First-principles data

We ran r2SCAN+rVV10 on hafnium germanate [I4$_{1}$/amd] and found that its volumetric mass density is 7.57 g/cm^3, its energy above the lowest-energy combination of other phases is 37 meV per atom and its cohesive energy (E$_{coh}$) is 6.56 eV per atom.
When a (10$\bar{1}$1)-oriented surface of ilmenite-type VCuO$_{3}$ [R$\bar{3}$] is calculated with r2SCAN, the specific surface energy is 0.78 J m-2.
When Al$_{10}$Fe$_{2}$Tb [Cmcm] is calculated with r2SCAN+DMFT at 600 K with a fixed double counting (remark: with mostly assumed scattering), the paramagnetic DMFT electronic thermal conductivity at 600 K is 11.3 W/(m·K).
When chalcopyrite CuAlSe2 [I-42d] (temperature: 600, bands: hse06, carriers: holes, doping: 19) is calculated with AMSET without the carriers' screening of phonons (r2SCAN's bands fitted to HSE06's, without spin-orbit coupling), the p-type carrier mobility at 600 K computed with AMSET is 16 cm2/V·s, the hole drift mobility along the second-best axis at T = 600 K from AMSET is 15 cm2/V·s, the ratio of POP to total scattering rate for holes in the pristine crystal at T = 600 K is 98 %, the inverse hole lifetime due to polar phonons in the impurity-free crystal at 600 K is 101.9 per ps, the hole mobility at p = 10¹⁹ cm⁻³ and 600 K (AMSET) is 11 cm2/V·s and the AMSET electrical conductivity at 600 K for a hole concentration of 10¹⁹ cm⁻³ is 18 S/cm.
When a (0001)-oriented surface of Pt$_{3}$Pa [P6$_{3}$/mmc] is calculated with r2SCAN, the work function Φ is 4.42 eV.
When Cd$_{3}$CaO$_{4}$ [Cmmm] is calculated with HSE06 with spin-orbit coupling where it matters, at 300 K, the valence-band DOS effective mass m$_{d}$* from HSE06 is 2.46 m₀.
We ran r2SCAN+rVV10 on Ga$_{3}$Cs$_{5}$Se$_{7}$ [C2/m] and found that its volumetric mass density is 4.47 g/cm^3, its energy above the lowest-energy combination of other phases is 7 meV per atom and its cohesive energy (E$_{coh}$) is 3.36 eV per atom.
When LaCoNi4 [Cmmm] is calculated with Meep, on r2SCAN, the dense-line contrast of the mask is 93.0 % and the mask's best-focus shift between two pitches is 13.2 nm.
We ran r2SCAN on a (111)-oriented surface of InNaP$_{2}$Se$_{6}$ [Fdd2] (remark: may be polar) and found that its specific surface energy is 0.20 J m-2.
When InZnAu$_{5}$ [Cmcm] is calculated with r2SCAN, the transport spin polarization (negative if minority spins dominate) is 0.00 %, the lowest intraband plasma frequency over all polarization directions is 6.60 eV, the ω$_{p}$ (maximum over directions) is 7.30 eV, the ρλ product is 12.5 10⁻¹⁶ Ω m², the minimum ρλ over the transport axes is 11.4 10⁻¹⁶ Ω m² and the ρλ along the worst axis is 13.4 10⁻¹⁶ Ω m².
We ran r2SCAN on Ta3AlC2 [P63/mmc] and found that its modulus of rigidity (G) is 170 GPa and its elastic modulus (E) is 412 GPa.
We ran r2SCAN+rVV10 on SnMg$_{2}$SiP$_{4}$ [I$\bar{4}$] and found that its κ$_{lat}$ along the a axis at 300 K from the phonon Boltzmann equation in r2SCAN is 16.61 W/(m·K), its lattice thermal conductivity along the b axis at 300 K (BTE, r2SCAN) is 16.61 W/(m·K), its c-axis lattice thermal conductivity at 300 K from the Boltzmann transport equation with r2SCAN is 16.03 W/(m·K), its thermal-conductivity-weighted median phonon mean free path at 300 K from r2SCAN BTE calculations is 216.1 nm, its average lattice thermal conductivity κ$_{L}$ at 300 K without isotope scattering (Boltzmann transport equation, r2SCAN) is 17.17 W/(m·K) and its Γ$_{4ph}$/Γ$_{total}$ of heat-carrying phonons (r2SCAN+vdW, 300 K) is 6.13 %.
We ran HSE06 on GaZn$_{2}$CuS$_{4}$ [I$\bar{4}$] and found that its formation energy is -0.85 eV per atom.
When MgTeO4 [P2/c] is calculated with r2SCAN, the modulus of rigidity (G) is 85 GPa and the elastic modulus (E) is 213 GPa.
We ran r2SCAN+rVV10 on ScSbS$_{3}$ [Pnma] and found that its volumetric mass density is 3.80 g/cm^3, its energy above the lowest-energy combination of other phases is 1 meV per atom and its cohesive energy (E$_{coh}$) is 4.51 eV per atom.
When Au4Cd9 [I4/mmm] is calculated with r2SCAN, harmonic, the highest optical phonon frequency at the Gamma point calculated with r2SCAN without LO/TO splitting is 154 cm⁻¹, the largest-magnitude imaginary frequency in the r2SCAN phonon spectrum (shown as negative, 0 if none) is -17 cm⁻¹, the r2SCAN wavenumber of the lowest Γ-point optical phonon (negative when imaginary) is 34 cm⁻¹, the maximum phonon energy ħω_max (r²SCAN) is 168 cm⁻¹ and the lowest phonon frequency at cell-doubling wave vectors from r2SCAN (negative values denote imaginary modes) is -17 cm⁻¹.
When In$_{3}$Zr$_{5}$Mg [P6$_{3}$/mcm] is calculated with anisotropic Eliashberg theory in r2SCAN, the T$_{c}$ (anisotropic Eliashberg, r2SCAN, any SOC correction included) is 1.6 K.
When Bi2TiO5 [Cmc21] is calculated with Slack's formula on r2SCAN's elastic constants, the κ$_{lat}$ at 300 K from Slack's equation is 7.3 W/(m·K).
We ran r2SCAN+D4 on Ta$_{3}$Te$_{2}$ [I4/mmm] and found that its volumetric mass density is 11.72 g/cm^3, its energy above the lowest-energy combination of other phases is 25 meV per atom and its density of states at the Fermi level is 0.46 per eV per atom.
When the (010) surface of BiInTa2O8 [P-1] is calculated with r2SCAN, the specific surface energy is 0.89 J m-2.
We ran r2SCAN on ScNiSn [Pnma] and found that its electrical resistivity due to phonon scattering at 300 K in the direction of highest conductivity, calculated with r²SCAN is 23.08 μΩ·cm and its phonon-limited mass resistivity at 300 K is 218.6 μΩ cm g/cm³.
When TaCu$_{2}$RbSe$_{4}$ [Ama2] is calculated with r2SCAN+rVV10, the volumetric mass density is 5.66 g/cm^3, the energy above the lowest-energy combination of other phases is -11 meV per atom and the cohesive energy (E$_{coh}$) is 4.39 eV per atom.
When a (100)-oriented surface of In$_{3}$Rh$_{4}$Sc [I4/mmm] is calculated with r2SCAN+rVV10, the specific surface energy is 1.71 J m-2.
We ran r2SCAN on chalcopyrite-type BeSiP$_{2}$ and found that its low-frequency dielectric constant is 9.8.
We ran r2SCAN+U on CrLaO₄Cl [P2₁/c, #14] and found that its compression modulus is 46 GPa.
When Zr$_{2}$N$_{2}$S [P6$_{3}$/mmc] is calculated with strained cells' stresses (r2SCAN+rVV10), the AMSET input longitudinal modulus is 281 GPa.
We ran AMSET without the carriers' screening of phonons (r2SCAN's bands fitted to HSE06's, with spin-orbit coupling) on stannite Cu2CdSiTe4 [I-42m] and found that its Seebeck coefficient calculated with AMSET at 600 K and an electron concentration of 10¹⁹ cm⁻³ is -289 uV/K and its intrinsic electron–polar-phonon scattering rate at 600 K is 31.2 per ps.
When HfZn$_{2}$O$_{4}$ [C2/m] is calculated with perturbation theory (r2SCAN), the ion-clamped dielectric constant passed to AMSET is 3.9.
When BeHg$_{2}$Te$_{3}$ [Cc] is calculated with r2SCAN+rVV10, the average volume per atom is 29.9 Å³/atom.
When the (210) surface of BiPtTe [P213] is calculated with r2SCAN+rVV10, the specific surface energy is 0.67 J m-2.
When AlSbO4 [Cmmm] is calculated with r2SCAN, the κ$_{lat}$ along the a axis at 300 K from the phonon Boltzmann equation in r2SCAN is 47.62 W/(m·K), the lattice thermal conductivity along the b axis at 300 K (BTE, r2SCAN) is 28.56 W/(m·K), the c-axis lattice thermal conductivity at 300 K from the Boltzmann transport equation with r2SCAN is 57.97 W/(m·K), the thermal-conductivity-weighted median phonon mean free path at 300 K from r2SCAN BTE calculations is 72.6 nm, the average lattice thermal conductivity κ$_{L}$ at 300 K without isotope scattering (Boltzmann transport equation, r2SCAN) is 45.19 W/(m·K) and the four-phonon scattering fraction for heat-carrying modes at 300 K from the Boltzmann transport equation with r2SCAN is 2.5 %.
When Y$_{3}$SbTe$_{2}$ [Immm] is calculated with r2SCAN+rVV10, the formation energy is -1.54 eV per atom.